{"compound": "tetragonal (P42/nmc) ZrO2 with Ce on 6.25% of the cation sites", "system": "clamped to the polar phase's (111) plane at -2% biaxial strain, in its own lowest orientation, one quasi-random Zr30Ce2O64 cell", "method": "r2SCAN+rVV10", "mean Born effective charge on Ce atoms [e]": 5.41, "mean Born effective charge on Zr atoms [e]": 5.47, "mean Born effective charge on O atoms [e]": -2.73}
{"compound": "nickel disilicide", "system": "(1 1 2) face, fluorite structure, unreconstructed, vicinal to (111), terraces terminated by a complete Si-Ni-Si trilayer, second most stable edge termination in PBEsol at mid-range chemical potentials, lowest-coordinated atom 5-fold Si, Si excess of 1 per period relative to bulk plus terraces", "method": "LDA on rescaled PBEsol geometries", "remark": "not checked against measurements", "γ_surf (chemical potentials midway between the pure elements' limits) [J m-2]": 1.6}